First-principles data

PET-OMat-S (machine-learned potential) predicts that VRh (P4/mmm) (+1% uniaxial strain along [100]) has an energy relative to the unstrained cell of 1.159 meV/atom and a uniaxial stress, positive in tension of 2.751 GPa. DFT-r2SCAN predicts that CdRb2CsF5 (Immm, no. 71) (ε_biax = -2.25% in the (100) plane, all other strains zero) has an energy relative to the unstrained cell of 7.541 meV/atom and a mean in-plane stress, positive in tension of -2.319 GPa. MS0 gives PoSe3 (Im-3m, no. 229) ((001) in-plane biaxial strain of +2.25%) (remark: doubtful) an energy relative to the unstrained cell of 9.637 meV/atom. PET-MAD-S 1.6 (machine-learned potential) predicts that ZnCuRuMg (Pmmm, no. 47) ((001) in-plane biaxial strain of +1.2%) has an energy relative to the unstrained cell of 2.757 meV/atom and a mean in-plane stress, positive in tension of 2.631 GPa. WC gives TiHgCu2S4 (I-42m, no. 121) (uniaxial strain ε = +2.25% along [100]) an energy relative to the unstrained cell of 1.098 meV/atom and a uniaxial stress, positive in tension of 0.781 GPa. r²SCAN+D3(BJ) predicts that SnTiHfS6 (R-3, no. 148) (uniaxial strain ε = +1.5% along [11-20]) has an energy relative to the unstrained cell of 1.667 meV/atom and a uniaxial stress, positive in tension of 1.730 GPa. DFT-PBEsol gives WBi2O6 (Aea2, no. 41) (ε_biax = -4.5% in the (001) plane, all other strains zero) an energy relative to the unstrained cell of 40.27 meV/atom and a mean in-plane stress, positive in tension of -11.63 GPa. DFT-HSE06 predicts that wolframite-type TaGaO4 (ε_biax = +2% in the (010) plane, all other strains zero) (remark: doubtful: two programs disagree under PBEsol) has an energy relative to the unstrained cell of 13.52 meV/atom. DFT-r2SCAN gives NbAs (I41md, no. 109) ([001]–[110] shear strain: +2.25%) an energy relative to the unstrained cell of 2.248 meV/atom and a shear stress of 1.819 GPa. SevenNet-l3i5 (machine-learned potential) gives Ca4GeTe2S3 (C2) (-2.4% uniaxial strain along [100], other dimensions held) an energy relative to the unstrained cell of 4.243 meV/atom and a uniaxial stress, positive in tension of -2.162 GPa. DFT-PBEsol gives TcRb3O4 (I-42m, no. 121) (uniaxial strain ε = -1% along [100]) an energy relative to the unstrained cell of 0.323 meV/atom and a uniaxial stress, positive in tension of -0.480 GPa. CHGNet 0.3.0 (machine-learned potential) predicts that GdY3Cu2O8 (Amm2) (+2% uniaxial strain along [010], other dimensions held) has an energy relative to the unstrained cell of 4.255 meV/atom and a uniaxial stress, positive in tension of 5.281 GPa. LAK gives AgAlSiTe4 (I-4) (+2.4% uniaxial strain along [001], other dimensions held) an energy relative to the unstrained cell of 2.722 meV/atom and a uniaxial stress, positive in tension of 1.091 GPa. DFT-r2SCAN predicts that PtIrRuMo3 (Amm2, no. 38) (uniaxial strain ε = +2.4% along [001]) (remark: doubtful) has an energy relative to the unstrained cell of 8.275 meV/atom. DFT-PBEsol predicts that Sn2CsBr5 (I4/mcm, no. 140) (under uniaxial strain of +3% in the [110] direction, other dimensions fixed) has an energy relative to the unstrained cell of 2.918 meV/atom and a uniaxial stress, positive in tension of 0.946 GPa. CHGNet 0.3.0 (machine-learned potential) predicts that cubic SrSnO3 (Pm-3m) (+3% biaxial strain in the (111) plane) has an energy relative to the unstrained cell of 15.34 meV/atom and a mean in-plane stress, positive in tension of 5.474 GPa. SevenNet-l3i5 (machine-learned potential) gives VPt3Zn2 (P4/mmm) (+0.8% biaxial strain in the (001) plane) an energy relative to the unstrained cell of 1.219 meV/atom and a mean in-plane stress, positive in tension of 1.670 GPa. PET-OMat-S+D3(BJ) (machine-learned potential) predicts that GaKCs2F6 (Fm-3m, no. 225) (under uniaxial strain of +3% in the [001] direction, other dimensions fixed) has an energy relative to the unstrained cell of 3.186 meV/atom and a uniaxial stress, positive in tension of 1.695 GPa. PET-OMAD-S+D3(BJ) (machine-learned potential) predicts that Al6Te2Se3S (P3m1, no. 156) ((0001) in-plane biaxial strain of +2%) has an energy relative to the unstrained cell of 6.127 meV/atom and a mean in-plane stress, positive in tension of 1.897 GPa. PET-OMat-S (machine-learned potential) gives 3R-CuLaO2 ((10-10) in-plane biaxial strain of -1.6%) an energy relative to the unstrained cell of 5.784 meV/atom and a mean in-plane stress, positive in tension of -3.178 GPa. PET-OMat-S (machine-learned potential) gives DyRuNi (Imma) (-2.4% biaxial strain in the (100) plane) an energy relative to the unstrained cell of 11.29 meV/atom and a mean in-plane stress, positive in tension of -4.728 GPa. CHGNet 0.3.0 (machine-learned potential) predicts that Pb4SnS2Se3 (R-3m) (+2% biaxial strain in the (0001) plane, other dimensions held) has an energy relative to the unstrained cell of 6.057 meV/atom and a mean in-plane stress, positive in tension of 1.599 GPa. PET-OMat-S (machine-learned potential) gives CoFe (C2/m) (-1.5% biaxial strain in the (001) plane) an energy relative to the unstrained cell of 8.089 meV/atom and a mean in-plane stress, positive in tension of -8.412 GPa. GFN1-xTB (tight binding) predicts that NiIr8 (I4/mmm, no. 139) (ε_biax = +2% in the (110) plane, all other strains zero) has an energy relative to the unstrained cell of 13.44 meV/atom and a mean in-plane stress, positive in tension of 6.326 GPa. GFN1-xTB (tight binding) gives Pb5CdSeTe5 (P3m1) (-0.8% biaxial strain in the (0001) plane) an energy relative to the unstrained cell of 0.746 meV/atom and a mean in-plane stress, positive in tension of -0.453 GPa. r²SCAN+rVV10 predicts that C6H4F8N2O6 (P-1, no. 2) ((100) in-plane biaxial strain of -0.8%) has an energy relative to the unstrained cell of 0.201 meV/atom and a mean in-plane stress, positive in tension of -0.328 GPa. DFT-r2SCAN gives Al4GaN2P3 (R3m, no. 160) ((10-10) in-plane biaxial strain of -1.6%) an energy relative to the unstrained cell of 6.201 meV/atom and a mean in-plane stress, positive in tension of -3.785 GPa. PBEsol+D3 predicts that Te (P3121, no. 152) (uniaxial strain ε = +2.4% along [0001]) (remark: doubtful: it relaxed to a cell whose proportions differ from the given one's by over 8%) has an energy relative to the unstrained cell of 3.513 meV/atom and a uniaxial stress, positive in tension of 1.594 GPa. DFT-r2SCAN predicts that Y6Ru4ZnCd (P4/mmm) (-0.75% uniaxial strain along [001]) (remark: doubtful) has an energy relative to the unstrained cell of 0.316 meV/atom. SevenNet-0 (machine-learned potential) predicts that Ni3Ti5 (P4/mmm, no. 123) (ε_biax = +2.4% in the (001) plane, all other strains zero) has an energy relative to the unstrained cell of 14.40 meV/atom and a mean in-plane stress, positive in tension of 6.284 GPa. DFT (LDA) predicts that Sr4Te3S (Pm-3m) (-1% uniaxial strain along [001]) has an energy relative to the unstrained cell of 1.250 meV/atom and a uniaxial stress, positive in tension of -1.068 GPa. SevenNet-l3i5 (machine-learned potential) gives Ba2Nb5O9 (P4/mmm) (+0.75% biaxial strain in the (100) plane) an energy relative to the unstrained cell of 1.687 meV/atom and a mean in-plane stress, positive in tension of 2.551 GPa.